First-principles data

TaN (space group P-6m2, #187), (10-10) cleavage through a layer of substitutional Mo on Ta sites, WC prototype, Mo coverage 2.95 nm⁻², i.e. 1 Mo per 4 primitive in-plane cells, charge-neutral supercell, cut through an interplanar gap of 1.70 Å, one face N-terminated and the other Ta-terminated; r2SCAN (remark: r2SCAN probably overstates the clean faces' magnetism); rigid separation energy (at a rigid opening of 0.25 Å) 0.685 J/m²; rigid separation energy (at a rigid opening of 0.45 Å) 1.764 J/m²; rigid separation energy (at a rigid opening of 0.65 Å) 2.902 J/m²; rigid separation energy (at a rigid opening of 0.9 Å) 4.111 J/m²; rigid separation energy (at a rigid opening of 1.4 Å) 5.573 J/m²; rigid separation energy (at a rigid opening of 2.2 Å) 6.000 J/m²
Mo (space group Im-3m, #229), (100) cleavage through a layer of substitutional Si on Mo sites, Si coverage 2.52 atoms nm⁻² or 1 per 4 primitive 1×1 cells, no net cell charge, cleavage through a 1.58 Å interlayer gap; r2SCAN (remark: r2SCAN probably overstates the clean faces' magnetism); rigid separation energy (at a rigid opening of 2.2 Å) 5.943 J/m²; rigid separation energy (rigidly separated, far apart) 6.946 J/m²
CoSi2 (space group Fm-3m), cleavage through a sheet of Al on Co sites in the (111) plane, fluorite-type structure, 2.05 Al per nm² or 1 per 4 primitive cells of the plane, neutral cell, cut between atomic planes 1.53 Å apart, with Si outermost on both sides; r2SCAN; rigid separation energy (at a rigid opening of 0.25 Å) 0.389 J/m²; rigid separation energy (at a rigid opening of 0.45 Å) 0.956 J/m²; rigid separation energy (at a rigid opening of 0.65 Å) 1.533 J/m²; rigid separation energy (at a rigid opening of 0.9 Å) 2.135 J/m²; rigid separation energy (at a rigid opening of 1.4 Å) 2.796 J/m²; rigid separation energy (at a rigid opening of 2.2 Å) 3.076 J/m²
Cu (space group Fm-3m), cleavage through a sheet of S on Cu sites in the (100) plane, 3.92 S per nm² or 1 per 4 primitive cells of the plane, neutral cell, cut between atomic planes 1.79 Å apart; r2SCAN; rigid separation energy (at a rigid opening of 2.2 Å) 2.373 J/m²; rigid separation energy (rigidly separated, far apart) 2.654 J/m²
TiN (space group Fm-3m, #225), (100) cleavage through a layer of interstitial H, H sheet, 2.79 per nm² or 1 per 4 primitive cells of the plane, charge-balanced cell, separation between atomic planes 2.12 Å apart, outermost atoms Ti and N on either side; r2SCAN; rigid separation energy (at a rigid opening of 0.25 Å) 0.425 J/m²; rigid separation energy (at a rigid opening of 0.36 Å) 0.724 J/m²; rigid separation energy (at a rigid opening of 0.45 Å) 0.971 J/m²; rigid separation energy (at a rigid opening of 0.65 Å) 1.469 J/m²; rigid separation energy (at a rigid opening of 0.9 Å) 1.942 J/m²; rigid separation energy (at a rigid opening of 1.4 Å) 2.488 J/m²
Ir (space group Fm-3m, #225), (111) cleavage through a layer of substitutional Mo on Ir sites, Mo coverage 3.91 atoms nm⁻² or 1 per 4 primitive 1×1 cells, no net cell charge, cleavage through a 2.22 Å interlayer gap; r2SCAN; rigid separation energy (at a rigid opening of 0.25 Å) 0.571 J/m²; rigid separation energy (at a rigid opening of 0.45 Å) 1.409 J/m²; rigid separation energy (at a rigid opening of 0.65 Å) 2.263 J/m²; rigid separation energy (at a rigid opening of 0.9 Å) 3.176 J/m²; rigid separation energy (at a rigid opening of 1.4 Å) 4.371 J/m²; rigid separation energy (at a rigid opening of 2.2 Å) 5.124 J/m²